DFT results

Y2TaNbO8 in C2, #5, ε_biax = -0.75% in the (100) plane by PBEsol → longest distance from O to its first shell of neighbours 1.945 Å, strain normal to the (100) plane 0.522 %
HfGeO4 in Cmmm, #65 by LDA → longest distance from O to its first shell of neighbours 2.072 Å
MnCoW2O8 in P2, #3, uniaxially strained by -2.25% along [001] by PBEsol → longest distance from O to its first shell of neighbours 2.135 Å, mean transverse strain 0.727 %
NiSnNb2O8 in C2/m, #12, ε_biax = -0.5% in the (001) plane by PBE → longest distance from O to its first shell of neighbours 2.144 Å, strain normal to the (001) plane 0.329 %
CoNi3O4 in P2/m, #10, uniaxially strained by -0.75% along [100] by PBEsol → longest distance from O to its first shell of neighbours 2.079 Å, mean transverse strain 0.286 %
Ba3HfZr2O9 in Cmmm, -1.5% biaxial strain in the (001) plane by PBEsol → longest distance from O to its first shell of neighbours 2.106 Å, strain normal to the (001) plane 0.809 %
CdZnO2 in Cm, #8, ε_biax = -1.5% in the (001) plane by r2SCAN → longest distance from O to its first shell of neighbours 2.230 Å, strain normal to the (001) plane 1.926 %
KLaTi2O6 in Amm2 by PBE → longest distance from O to its first shell of neighbours 2.088 Å